First-principles data

We ran LAK on r2SCAN geometries on Si (Fd-3m) with Ti on 1.56% of the Si sites (7.7×10²⁰ cm⁻³) (periodic array of neutral dopants, at the undoped r2SCAN lattice, no spin-orbit coupling) (remark: not checked against measurements) and found that its mean energy of the Ti d level in the conduction band (above the valence band edge) is 1.63 eV, its bottom of the Ti d level in the conduction band (above the valence band edge) is 1.07 eV, its top of the Ti d level in the conduction band (above the valence band edge) is 2.40 eV, its filling of the Ti d level in the conduction band is 0.0 % and its share on Ti of the Ti d level in the conduction band is 55 %.
When the Si_Al–v_As center in AlAs (charge-state-specific ground-state geometry) is calculated with r2SCAN meta-GGA (remark: the pair may not be bound; not checked against measurements), the lowest principal value of the elastic dipole (positive if it expands the crystal) (charge +2, Fermi level at the valence band top) is -0.3 eV, the middle principal value of the elastic dipole (positive if it expands the crystal) (charge +2, Fermi level at the valence band top) is -0.3 eV and the highest principal value of the elastic dipole (positive if it expands the crystal) (charge +2, Fermi level at the valence band top) is 0.0 eV.
When a t-Hf0.5Zr0.5O2 (101) slab in vacuum (P42/nmc, 6 cation layers) (Miller indices referred to a 3.6 × 3.6 × 5.2 Å cell, Hf and Zr alternating plane by plane, unpassivated, 2 Ga on Hf sites and 1 O vacancy per 45 Å² surface cell, dopants in the central layers) is calculated with LDA on r2SCAN+rVV10 geometries (remark: not checked against measurements; the doped film is only metastable), the solution energy (taking up β-Ga2O3 and giving off monoclinic HfO2) is 0.797 eV per Ga and the magnitude of the change on doping in the vacuum-level step is 0.06 eV.
When a vacancy on the Ga site near the interface of SiO2 and GaN (1-100) (0.6 angstroms inside the GaN from interface 2, at a site with 3 N and 1 O bonds) is calculated with HISS (remark: one site in one model; a metastable level in HSE06; includes a wider rearrangement of the stack; the carrier is trapped on other atoms nearby; not converged with the cell's size; the same calculation in HSE06 missed its lab check), the transition level above valence band of GaN (+3/+2) is 1.40 eV and the transition level above valence band of GaN (+2/+1) is 1.03 eV.
We ran r2SCAN meta-GGA on a freestanding nanowire (growth direction [100], diameter 1.02 nm) of Nb3Al [#223] (longitudinal transport at 300 K, one 24-atom Al6Nb18 unit per period) (remark: not checked against measurements; magnetic here, unlike the bulk, perhaps spuriously) and found that its ballistic conductance (Fermi level shifted by -0.2 eV) is 3.26 G₀, its ballistic conductance (Fermi level shifted by -0.1 eV) is 3.90 G₀, its ballistic conductance (Fermi level shifted by +0.1 eV) is 2.61 G₀ and its ballistic conductance (Fermi level shifted by +0.2 eV) is 3.55 G₀.
When CaAu2 [#74] is calculated with r2SCAN meta-GGA (remark: not checked against measurements), the electron-phonon coupling constant λ is 0.324, the transport electron-phonon coupling constant λ_tr (along a) is 0.313, the transport electron-phonon coupling constant λ_tr (along b) is 0.331, the transport electron-phonon coupling constant λ_tr (along c) is 0.314 and the logarithmic average phonon energy ω_log is 6.39 meV.
We ran G0W0@ωB97X-D3(BJ)//ωB97X-D3(BJ) on gaseous TaCl5(AsH3) (name: (arsine)pentachlorotantalum) (remark: not checked against measurements) and found that its binding energy of occupied level 7 (counted from the highest, with levels of like energy grouped) is 14.0 eV, its binding energy of occupied level 8 (counted from the highest, with levels of like energy grouped) is 14.7 eV, its binding energy of occupied level 9 (counted from the highest, with levels of like energy grouped) is 14.8 eV, its binding energy of occupied level 10 (counted from the highest, with levels of like energy grouped) is 22.2 eV, its binding energy of occupied level 11 (counted from the highest, with levels of like energy grouped) is 24.6 eV and its binding energy of occupied level 12 (counted from the highest, with levels of like energy grouped) is 25.4 eV.
When an F atom (in F5W; bonded to W, and to Co of the surface; F-W 2.01 Å, F-surface Co 2.09 Å; one of 2 alike) of the adsorbed product of the step WF6 → WF5* + F* on clean Co(0001) (at a coverage of 1.19/nm²) is calculated with r2SCAN+rVV10 (remark: the product may have lower forms), the height above the adsorbate-free surface's top heavy atom is 2.1 Å.
We ran r2SCAN meta-GGA on interstitial Si near the interface of Si4O5N2 on Si(001) (interface 1, 1.6 Å deep in Si, 5 bonded Si neighbours when charged +2, 4 when charged -1) (remark: one site in one model; one charge is only metastable; the defect moves or rebonds away from this site; the same calculation in HSE06 missed its lab check) and found that its transition level above valence band of Si (0/-1) is 1.13 eV.
When an ordered monolayer of the carboxylic acid C19H38O2 (R-COOH → RCOO* + ½ H2, R = octadecyl) on bare CoSi2(111), ending in a Si-Co-Si trilayer (surface density 3.28 molecules per nm², 2 in each cell) is calculated with r2SCAN+rVV10 on rev-vdW-DF2 geometries (remark: this kind of calculation missed its lab check; such changes were mostly too negative), the change in work function on coating is -2.45 eV.
When Cd on Ge's site in diamond-cubic Ge [Fd-3m] (at the measured lattice, charge 0, spin 1, about C3v symmetry, nucleus: Ge with 3 Ge at 2.43 Å and 1 Cd at 2.51 Å, 4.17 Å from the atom with the most spin) is calculated with r2SCAN on HSE06 geometries (remark: probably depends on the cell's size; sensitive to the k-mesh; rough, as it's sensitive to the k-mesh; the isotropic part lacks core polarization), the isotropic ⁷³Ge hyperfine coupling a is 2.53 MHz and the axial ⁷³Ge hyperfine coupling b (A∥ = a + 2b) is 0.19 MHz.
When a Ga atom (neighbours O at 1.86, 1.93, 2.01 and 2.02 Å; H at 1.64 Å; nearest metal Zn at 3.11 Å; 1.64 Å from the defect) at interstitial H (charge -1; as H on metal; nearest metals Ga at 1.6 Å, In at 2.2 Å, Zn at 2.6 Å, Zn at 2.7 Å and Ga at 3.6 Å) in amorphous In-Ga-Zn oxide (In:Ga:Zn = 1:1:2) is calculated with r2SCAN meta-GGA (remark: not checked against measurements; a learned potential made the glass; usually not the lowest form at this charge; includes a lasting rearrangement of the glass; without the cell's charged background, about 0.2 eV higher per unit of positive charge; with the core hole its sign may differ), the initial-state Ga 1s binding-energy shift (relative to its element's mean in the defect-free film) is -0.03 eV and the initial-state Ga 1s binding-energy shift (relative to the same atom without the defect) is -0.40 eV.
We ran r2SCAN meta-GGA on a Zn atom (with a share of the trapped electrons; neighbours O at 1.96 and 1.98 Å; nearest metal Zn at 2.35 Å; 3.87 Å from the defect) at interstitial H (charge -1; as a hydroxyl; nearest metals Zn at 2.4 Å, Zn at 2.5 Å, Zn at 2.6 Å, Zn at 2.6 Å and Zn at 2.8 Å) in amorphous Ga-Zn oxide (Ga:Zn = 1:5) (remark: not checked against measurements; a learned potential made the glass; it may ionize in a larger cell; metals trap two of the electrons, and in HSE06 such forms are almost never as stable as charge +1; includes a lasting rearrangement of the glass; without the cell's charged background, about 0.2 eV higher per unit of positive charge; with the core hole its sign may differ) and found that its initial-state Zn 1s binding-energy shift (relative to its element's mean in the defect-free film) is 0.96 eV and its initial-state Zn 1s binding-energy shift (relative to the same atom without the defect) is 1.00 eV.
We ran HSE06 ΔSCF on r2SCAN+rVV10 geometries on a surface O atom (bonded to 3 Zn, and to In of the adsorbate; level with the adsorbate-free surface's top heavy atom) beside the adsorbed product of the step O-H* + InCp → O-In* + CpH on hydroxylated wurtzite ZnO(0001), with 5.6 bridging OH per nm² (coverage 0.92 per nm²) (remark: its lab check passed, but had no case like this; the slab has an unscreened polarization field; the slab's own field lowers the top's lines by roughly 0.2 eV against the substrate's; the product may have lower forms) and found that its core-level O 1s binding energy (from the vacuum level of the adsorbate-free surface, calibrated to one measured line) is 532.24 eV and its core-level O 1s binding-energy shift (relative to the substrate's own line) is -0.88 eV.
We ran TASK on oxygen vacancy with incorporated nitrogen near the interface between amorphous HfO2 and the amorphous SiO2 beneath it (z = 2.0 Å into amorphous HfO2, with z = 0 at interface 1) (remark: one site in one model; shallow levels aren't counted; the passivant doesn't stay bonded at the defect; the defect moves or rebonds away from this site; a nearby site is lower; a lower state of another sort isn't counted; includes a wider rearrangement of the stack; a more oxidized form may be more stable) and found that its stable charge with the Fermi level at the VBM of amorphous HfO2 is 5 e and its stable charge with the Fermi level at the CBM of amorphous HfO2 is -1 e.
When an extra Ru atom in amorphous ZrSiO4 (charge +1, Fermi level at mid-gap, mean over cells' lowest sites) is calculated with r2SCAN meta-GGA (remark: not checked against measurements; a learned potential made the glass), the solution energy (against bulk Ru) is 2.54 eV and the solution energy (against a free Ru atom) is -3.73 eV.